- amorphous SiO2 with 4.1 OH/nm², reaction [CH3O3S]* + Mo(CO)6 → [CH3O3S]Mo(CO)5* + CO at a full inhibitor layer of methanesulfonic acid (bound by MeSO3H + OH* → CH3SO3* + H2O; 3.4 per nm²), at a gas pressure of 10 Pa, in a 1.45 nm² simulation cell: transition-state theory on r2SCAN+rVV10 (remark: not checked against measurements; one patch of a glass that a learned potential made; the slab has a lower form; with estimated vibrations) log10 of the desorption rate constant of the gaseous product in s⁻¹ at 250 °C 12.7, log10 of the reaction probability at 250 °C -13.1